DFT (r2SCAN) gives NH4CaCl3 (space group Pmc21) a hole mass (along c) of 1.3 m_e, a hole mass (along a) of 35 m_e and a hole mass (along b) of 39 m_e.
DFT (r2SCAN) gives Cs2KIF8 (space group I-4m2) a hole mass (in the ab plane) of 15 m_e and a hole mass (along c) of 9.6 m_e.
r2SCAN+rVV10 predicts that C12H12O3 (space group P-1) has a hole mass (at 15° from the normal to the ab plane) of 3.2 m_e, a hole mass (at 8° from b) of 6.9 m_e and a hole mass (at 14° from a) of 13 m_e.
DFT (r2SCAN) predicts that Ba3Ga2TiO8 (space group P-3m1) has a hole mass (in the ab plane) of 3.4 m_e and a hole mass (along c) of 11 m_e.
r2SCAN+rVV10 gives AgGaP2S6 (space group C2) a hole mass (along b) of 0.56 m_e, a hole mass (at 10° from [101]) of 1.1 m_e and a hole mass (at 3° from [10−1]) of 5.0 m_e.
r2SCAN+rVV10 predicts that ZnBeTe2 (space group Cm) has a hole mass (along b) of 0.30 m_e, a hole mass (at 11° from [10−1]) of 0.90 m_e and a hole mass (at 30° from the normal to the ab plane) of 1.0 m_e.
r2SCAN+U gives Mn2O3(OH) (space group Pmc21) a hole mass (along b) of 2.7 m_e, a hole mass (along a) of 3.0 m_e and a hole mass (along c) of 27 m_e.
r2SCAN+rVV10 predicts that Rb3CaMg2Br9 (space group P-3m1) has a hole mass (in the ab plane) of 1.6 m_e and a hole mass (along c) of 1.6 m_e.
DFT (r2SCAN) predicts that Ba2Ti6O11N2 (space group Cm) has a hole mass (along b) of 2.3 m_e, a hole mass (at 5° from a) of 14 m_e and a hole mass (at 5° from the normal to the ab plane) of 48 m_e.
DFT (r2SCAN) gives AgHg3F7 (space group C2/m) a hole mass (at 7° from a) of 12 m_e and a hole mass (along b) of 24 m_e.
DFT (r2SCAN) predicts that SrCaIn4O8 (space group R3m) has a hole mass (in the ab plane) of 8.9 m_e and a hole mass (along c) of 6.6 m_e.
DFT (r2SCAN) predicts that PbWO3(SeO3) (space group P-1) has a hole mass (at 18° from the normal to the ab plane) of 1.4 m_e, a hole mass (at 4° from b) of 2.5 m_e and a hole mass (at 18° from a) of 9.6 m_e.
r2SCAN+rVV10 gives CsLaCdBr6 (space group P-31c) a hole mass (in the ab plane) of 8.4 m_e and a hole mass (along c) of 17 m_e.
DFT (r2SCAN) predicts that RbLu(SO4)2 (space group P2/c) has a hole mass (at 2° from c) of 6.9 m_e and a hole mass (along b) of 40 m_e.
r2SCAN+rVV10 predicts that Rb2RuBr4F2 (space group C2/m) has a hole mass (along b) of 1.7 m_e and a hole mass (along c) of 2.0 m_e.
r2SCAN+U predicts that wurtzite CoO has a hole mass (in the ab plane) of 6.4 m_e and a hole mass (along c) of 2.0 m_e.
DFT (r2SCAN) gives calciborite (CaB2O4) a hole mass (along c) of 6.0 m_e, a hole mass (along a) of 19 m_e and a hole mass (along b) of 32 m_e.
DFT (r2SCAN) predicts that BaZnAs2O7 (space group P21/c) has a hole mass (at 3° from c) of 7.6 m_e, a hole mass (along b) of 15 m_e and a hole mass (at 3° from the normal to the bc plane) of 24 m_e.
r2SCAN+U gives Ta2MoO6 (space group P-31m) a hole mass (in the ab plane) of 1.2 m_e and a hole mass (along c) of 1.3 m_e.
r2SCAN+rVV10 predicts that C3H6N8Na2O4 (space group P-1) has a hole mass (at 10° from [011]) of 7.1 m_e and a hole mass (at 8° from [01−1]) of 28 m_e.
r2SCAN+rVV10 predicts that CsRbTlCl3 (space group P21/m) has a hole mass (along b) of 6.3 m_e, a hole mass (at 21° from a) of 12 m_e and a hole mass (at 3° from [101]) of 26 m_e.
r2SCAN+rVV10 predicts that Ba2GaAsTe5 (space group Cmc21) has a hole mass (along a) of 0.35 m_e, a hole mass (along c) of 0.38 m_e and a hole mass (along b) of 48 m_e.
r2SCAN+rVV10 predicts that Tl3Ce2ScS6 (space group C2/m) has a hole mass (along b) of 32 m_e and a hole mass (at 2° from a) of 35 m_e.
DFT (r2SCAN) gives LiCuU2O2Se2 (space group P-4m2) a hole mass (in the ab plane) of 6.6 m_e and a hole mass (along c) of 18 m_e.